{"compound": "C1 Hf1 N3 Zr3", "space_group": "No. 38", "system": "uniaxial strain ∥ [001]: -2.4%", "method": "DFT (PBEsol)", "longest N bond length in the first coordination shell [Å]": 2.322, "⟨ε⊥⟩ [%]": 0.384}
{"compound": "In1 N5 Sc3 Y1", "space_group": "No. 44", "method": "r2SCAN meta-GGA", "longest N bond length in the first coordination shell [Å]": 2.389}
{"compound": "Al2 Ga1 N3", "space_group": "No. 21", "system": "+2% isotropic strain within the (100) plane", "method": "r2SCAN meta-GGA", "longest N bond length in the first coordination shell [Å]": 1.965, "strain along the (100) plane normal [%]": -2.247}
{"compound": "Ta5NbN3", "space_group": "Cm", "system": "-2% biaxial strain in the (001) plane", "method": "r2SCAN meta-GGA", "longest N bond length in the first coordination shell [Å]": 2.160, "strain along the (001) plane normal [%]": 1.800}
{"compound": "N2 Nb1 V1", "space_group": "No. 25", "system": "+1.5% isotropic strain within the (001) plane", "method": "DFT (PBEsol)", "longest N bond length in the first coordination shell [Å]": 2.185, "strain along the (001) plane normal [%]": -0.812}
{"compound": "N2 S1 Ti2", "space_group": "No. 36", "method": "DFT (PBEsol)", "longest N bond length in the first coordination shell [Å]": 1.899}
{"compound": "Sc5AlN6", "space_group": "C2/m", "system": "-1% biaxial strain in the (001) plane", "method": "DFT (PBEsol)", "longest N bond length in the first coordination shell [Å]": 2.251, "strain along the (001) plane normal [%]": 0.634}
{"compound": "N3 Nb2 Ta1", "space_group": "No. 38", "system": "uniaxial strain ∥ [100]: +1.5%", "method": "DFT (PBEsol)", "longest N bond length in the first coordination shell [Å]": 2.243, "⟨ε⊥⟩ [%]": -0.262}